Computed values

Sc4NbC4Br (R-3m, no. 166) | a learned potential, on slabs that it relaxed and DFT didn't | share of the equilibrium shape on its main form of face, from slabs that a learned potential relaxed and DFT didn't 52 % | elongation of the equilibrium shape, from slabs that a learned potential relaxed and DFT didn't 1 | sphericity of the equilibrium shape, from slabs that a learned potential relaxed and DFT didn't 0.72